[LAK on r²SCAN geometries] amorphous Ga-Zn oxide (Ga:Zn = 5:1), Ga atom (bonded to 5 O; 2.90 Å from the defect) at interstitial H (charge -1; as a hydroxyl; nearest metals Ga at 2.4 Å, Ga at 2.5 Å, Zn at 2.8 Å, Ga at 2.9 Å and Ga at 3.0 Å) (remark: such values missed their lab check; a learned potential made the glass; metals trap two of the electrons; includes a lasting rearrangement of the glass): ⁷¹Ga NMR quadrupolar coupling parameter C_Q = 23.1 MHz
[HSE06 on r²SCAN geometries] a-Ga-Zn-O (cation ratio Ga:Zn = 2:1), Ga atom (bonded to 5 O; 3.62 Å from the defect) at an O vacancy with one H 2.2 Å away (charge -1; as H on metal; the missing O was bonded to 2 Ga and 1 Zn; the metals nearest to the vacant site are Ga at 1.2 Å, Zn at 1.9 Å, Ga at 2.4 Å, Ga at 2.7 Å and Zn at 3.1 Å) (remark: such values missed their lab check; a learned potential made the glass; metals trap two of the electrons): ⁷¹Ga NMR quadrupolar coupling parameter C_Q = 12.4 MHz
[r²SCAN] a-In-Ga-O (cation ratio In:Ga = 1:5), Ga atom (bonded to 5 O at 1.90 to 2.03 Å) (the lower in coupling of 2 such), defect-free, melt-quenched sample 3 (remark: such values missed their lab check; a learned potential made the glass): ⁷¹Ga NMR quadrupolar coupling parameter C_Q = -17.5 MHz, EFG tensor asymmetry = 0.78
[r²SCAN] amorphous In-Ga-Zn oxide (In:Ga:Zn = 1:4:1), Ga atom (bonded to 4 O; to 5 O without the defect; 3.96 Å from the defect) at an O vacancy holding one H (charge -1; as H on metal; the missing O was bonded to 1 In and 3 Ga; nearest metals Ga at 1.8 Å, Ga at 2.0 Å, In at 2.5 Å, Ga at 2.5 Å and Ga at 3.1 Å) (remark: such values missed their lab check; a learned potential made the glass; metals trap two of the electrons, and in HSE06 such forms are almost never as stable as charge +1): ⁷¹Ga NMR quadrupolar coupling parameter C_Q = -16.8 MHz, EFG tensor asymmetry = 0.65
[HSE06 on r²SCAN geometries] a-Ga-Zn-O (cation ratio Ga:Zn = 1:1), Ga atom (bonded to 4 O; to 5 O without the defect; 2.01 Å from the defect) at an O vacancy (charge +2; the missing O was bonded to 2 Ga and 1 Zn; nearest metals Ga at 2.0 Å, Ga at 2.4 Å, Zn at 2.7 Å, Ga at 3.5 Å and Ga at 3.7 Å) (remark: such values missed their lab check; a learned potential made the glass): ⁷¹Ga NMR quadrupolar coupling parameter C_Q = -41.2 MHz
[r²SCAN] a-In-Ga-O (cation ratio In:Ga = 1:2), Ga atom (bonded to 4 O; 3.67 Å from the defect) at interstitial H (charge -1; as a hydroxyl; nearest metals Ga at 2.5 Å, Ga at 2.5 Å, Ga at 2.5 Å, Ga at 2.6 Å and In at 2.8 Å) (remark: such values missed their lab check; a learned potential made the glass; metals trap two of the electrons, and in HSE06 such forms are almost never as stable as charge +1; includes a lasting rearrangement of the glass): ⁷¹Ga NMR quadrupolar coupling parameter C_Q = 14.5 MHz, EFG tensor asymmetry = 0.12